First-principles data

| Compound | Space group | Functional | Remark | Maximum zone-center phonon frequency (no LO-TO splitting) [cm-1] |
|---|---|---|---|---|
| Al1 Mg2 Zn3 | No. 166 | PET-MAD-S 1.6 (machine-learned potential) | without LO-TO splitting | 359 |
| ScZrTi2As2 | I4mm | MACE-MPA-0 (machine-learned potential) | without LO-TO splitting | 281 |